hybrid DFT (HSE06) gives EuSi6ON8 [Imm2] a calculated minimum direct band gap of 3.70 eV.